Calculated properties

Calculations on holes in H₂LiNSr₂ [Pnma] with HSE06 + SOC (remark: The holes are so heavy that they may hop rather than move in bands, which the calculation assumes) yield a (S²σ/τ)_max at T = 300 K of 21 ×10¹⁰ W/(m K² s), a (S²σ/τ)_max at T = 600 K of 21 ×10¹⁰ W/(m K² s) and a (S²σ/τ)_max at T = 900 K of 18 ×10¹⁰ W/(m K² s).